{"formula": "SnPtTe4", "sg": "P2/m", "case": "under uniaxial strain of -1% in the [010] direction", "xc": "PBE+D3(BJ)", "longest Sn bond length in the first coordination shell [Å]": 2.985, "mean lateral strain ε_lat [%]": 0.351}
{"formula": "ordered Sn0.4Ge0.2Si0.4", "sg": "Imm2", "case": "under uniaxial strain of +2.4% in the [100] direction", "xc": "r2SCAN", "longest Sn bond length in the first coordination shell [Å]": 2.771, "mean lateral strain ε_lat [%]": -0.491}
{"formula": "Ga2Al2SnO8", "sg": "C2/m", "case": "under uniaxial strain of +1% in the [001] direction", "xc": "PBE", "longest Sn bond length in the first coordination shell [Å]": 2.094, "mean lateral strain ε_lat [%]": -0.341}
{"formula": "η-AuSn4", "sg": "Ccce", "case": "-2.4% (100) biaxial strain", "xc": "PBE", "longest Sn bond length in the first coordination shell [Å]": 3.070, "strain along the (100) plane normal [%]": 2.433}